First-principles data

Q: What does SevenNet-0+D3(BJ) (machine-learned potential) give for Ba3O4Pb (P4mm) (remark: doubtful: the cell and its end members may not have kept one structure)?
A: The PbO–BaO mixing energy (P4/nmm endmembers as reference) is -2.547 meV per atom.

Task: estimate the SevenNet-0+D3(BJ) (machine-learned potential) result for Ba5O8Pb3 (I4mm) (remark: doubtful: the cell and its end members may not have kept one structure).
Answer: PbO–BaO mixing energy (P4/nmm endmembers as reference) -16.57 meV per atom